Computed values

formula & system & functional & remark & result \\
\hline
reactant complex of the gas-phase abstraction TaH3Cp2 + H → TaH2Cp2 + H2 & doublet & PW6B95-D3(BJ)//ωB97X-D3(BJ) & not checked against measurements; strong spin-orbit coupling is left out & H − H(separated reactants) at 298 K -2.2 kJ mol⁻¹ \\
methyl-terminated amorphous SiO2 with residual OH (2.8 Si-CH3 and 1.4 OH per nm²), a model of SiOCH & Mo(CO)6 adsorbed, 1.45 nm² cell & transition-state theory on HSE06-D3(BJ)//r2SCAN+rVV10 & not checked against measurements; one patch of a glass that a learned potential made; the slab may have a lower form & Arrhenius activation energy Ea,des for desorption of the intact molecule, T = 250 °C 0.60 eV; log10 k_des (k_des in s⁻¹) for desorption of the intact molecule at 150 °C 9.7; log10 k_des (k_des in s⁻¹) for desorption of the intact molecule at 250 °C 11.1; log10 k_des (k_des in s⁻¹) for desorption of the intact molecule at 350 °C 12.0; log10 k_des (k_des in s⁻¹) for desorption of the intact molecule at 450 °C 12.7 \\
free-standing (011) slab of polar orthorhombic (Pca21) Hf0.5Zr0.5O2 with 8 cation layers & polar axis c, Hf and Zr in alternate planes, with 1 × (3 O replaced by 2 N) on each face per 37 Å² cell & r2SCAN+rVV10 & not checked against measurements; includes the effect of the field from its faces' net charge & surface excess stress per side of the slab, parallel to the 5.25 Å cell axis (negative if compressive) -0.32 N/m; excess stress per surface transverse to the 5.25 Å cell edge (positive values tensile) 3.68 N/m; absolute in-plane excess shear stress per surface parallel to the 5.25 Å cell edge 0.33 N/m \\
amorphous InGaZnO_x (In/Ga/Zn molar ratio 1/3/6) & O atom (neighbours Ga at 1.84 Å (which has 4 O), Ga at 1.90 Å (4 O), Zn at 2.12 Å (4 O)), defect-free, quenched sample 2 & r²SCAN & not checked against measurements; a learned potential made the glass & O 1s BE shift (initial state only) vs. mean O BE of the defect-free film 0.41 eV \\
dissociative attachment process e + SiHF2 → H + SiF2⁻ in the gas phase & - & r2SCAN-D4//ωB97X-D3(BJ) & not checked against measurements & thermochemical threshold Eth(0 K) 1.50 eV \\
Ru(EtCp)2 adsorbed on bare cubic TaN(100), distorted & coverage 0.65 per nm², intact & r2SCAN+rVV10 & the thin slab distorts; the surface is metastable, as it has a lower form & shortest H-Ta bond length between adsorbate and surface 2.38 Å; maximum change in C–H bond length upon adsorption 0.015 Å; largest-magnitude change in C-C bond length on adsorption (signed) 0.010 Å \\
gaseous TiMeCl2⁺ & singlet, cation of: dichloro(methyl)titanium & ωB97X-D3(BJ) & - & Ti–C interatomic distance 1.969 Å; titanium–chlorine distance (centre to ligand) 2.109 Å; C–Ti–Cl valence angle 105 deg; Cl–Ti–Cl angle 113 deg \\
a-SiBCN containing 8 at.% H (Si28B24N54C8H10 cell) & reaction B-N + HF → B-F + H-N of one molecule with one B-N bond, at one 1.45 Å bond picked for a low transition state and for a low product, with the attacked B bonded to 3 N, and the leaving N to 1 H and 2 B at angles of 104° and 118° to the bond & PBE0-D3(BJ) on r2SCAN+rVV10 geometries & not checked against measurements; the glass is a bond-switching model; this glass's gap and easiest reactions may be those of defects & E(pre-reaction complex) − E(empty glass) − E(free molecule) -0.62 eV \\
reaction SiN(C(CH3)(NCH(CH3)2))(CH(CH3)2)* → iPr-amd* + Si* on Ni-terminated δ-Ni2Si(100) (axes b < a < c) & iPr-amd: N,N'-diisopropylacetamidinate & harmonic transition-state theory on RPBE//rev-vdW-DF2 & the surface itself rearranges & log10 of the forward rate constant in s⁻¹ at 200 °C -1.7; log10 of the forward rate constant in s⁻¹ at 300 °C 0.8; log10 of the forward rate constant in s⁻¹ at 400 °C 2.5; log10 kb (s⁻¹ per site, unit coverages) at 300 °C 5.5 \\
H-covered Si(110) & band of the Si-H stretch of SiH bonded to Ge and two Si (one mode per cell) at the reacting site after the step H* + H* → H2(g) (at two bonded surface atoms (Si-H and Ge-H)), 1.3 nm² cell & r2SCAN+rVV10 & not checked against measurements; this method's intensities are noisy on Si and Ge, and weak ones by twofold or more; the product may have lower forms & infrared intensity per cell for polarization perpendicular to the surface 12 km/mol \\
the gas-phase abstraction Pt(CH3)2(cod) + H → Pt(CH2)(CH3)(cod) + H2 & cod: 1,5-cyclooctadiene & transition-state theory with Eckart tunneling on PW6B95-D3(BJ)//ωB97X-D3(BJ) & not checked against measurements & log10 rate constant (cm3 molecule-1 s-1, 100 °C, high-P limit) -12.6; log10 rate constant (cm3 molecule-1 s-1, 200 °C, high-P limit) -12.3; log10 rate constant (cm3 molecule-1 s-1, 300 °C, high-P limit) -12.0; log10 rate constant (cm3 molecule-1 s-1, 400 °C, high-P limit) -11.8 \\
GaN(10-10) clean surface & reaction MoO2Cl2 → MoO2Cl* + Cl* (dissociative adsorption), 0.99 nm² cell & r2SCAN+rVV10 & - & Mo–N distance for the bond formed in the reaction, in the product 2.31 Å; Cl–Ga distance for the bond formed in the reaction, in the product 2.15 Å \\
the reaction Ni(tmeda)Cl2* + Al(C2H5)2* → Ni(tmeda)Cl* + Al(C2H5)2Cl* on Al/Ni-terminated NiAl(110) & tmeda: tetramethylethylenediamine & rev-vdW-DF2 & this method puts whole depositions too far uphill & reaction energy for separately adsorbed reactants and products -1.14 eV \\
an adatom of Ti on free-standing monolayer 2H-WTe2 & - & HSE & - & preferred charge state when the Fermi level lies at the middle of the band gap 0.00 e; most positive stable charge state 1 e; smallest stable q (signed) 0.00 e \\
Si_ad on Si-terminated LaSi2(101) (ThSi2 type) & ideal cut & GGA-PBEsol & not checked against measurements; its lowest form is Si vacancy plus 2 × Si adatom; another, rearranged cut of this plane is lower; this ideal face wouldn't be stable in equilibrium & E_form^eff (T = 300 °C, vs. bulk crystal at exact stoichiometry) -1.07 eV \\
B1 TiC & Zr substituting for Ti (Zr_Ti) & RPBE & not checked against measurements & Ω_rel 6.3 Å^3; formation energy sensitivity to equibiaxial tensile strain in the (001) plane, ∂E_form/∂ε -142 meV/%; formation energy change per unit tensile strain under [100] uniaxial stress -57 meV/% \\